Calculated properties

crystal & space group & case & theory & result & observed \\
\hline
WC-type niobium nitride & - & S_{N}, 1 in 18 & DFT-PBEsol & lattice constant a 2.957 Å; c-axis length 2.879 Å; average nearest-neighbor distance at the 6-coordinate dopant site 2.332 Å; change in average atomic volume 2.412 % & - \\
defect chalcopyrite cadmium gallium selenide & I-4, No. 82 & - & DFT-r2SCAN & lattice constant a 5.814 Å; c-axis length 10.81 Å & a = 5.7 Å (thiogallate type (defect chalcopyrite)) \\
ScInAl2O6 (scandium indium aluminum oxide) & R3, No. 146 & - & DFT-PBE & lattice constant a 5.151 Å; c-axis length 13.44 Å & - \\
gallium phosphide & P3m1, No. 156 & Ge_{Ga}, 1 in 18 & DFT-PBEsol & lattice constant a 3.849 Å; c-axis length 6.270 Å; average nearest-neighbor distance at the 4-coordinate dopant site 2.377 Å; change in average atomic volume 0.173 % & - \\